Q: What does r2SCAN+U give for a (011) slab of orthorhombic BaLa2NiO5 (Immm) (half a plane of Ba termination above O, from the bulk band edges)?
A: The ionisation energy is 3.0 eV.

Task: estimate the r2SCAN meta-GGA result for a (101) slab of orthorhombic MgB4 (Pnma) (B termination above Mg, from the bulk band edges).
Answer: ionisation energy 2.5 eV

Q: What does r2SCAN meta-GGA give for a (010) slab of monoclinic ordered PbZr0.5Ti0.5O3 (Cm) (half a plane of O termination above Pb2ZrTiO2, from the bulk band edges)?
A: The ionisation energy is 6.4 eV.

Q: What does HSE06 hybrid DFT give for the (100) surface of Zn2Ti3O8 (C2/m) (ending in Zn over 4 O, from the bulk band edges)?
A: The ionisation energy is 7.6 eV.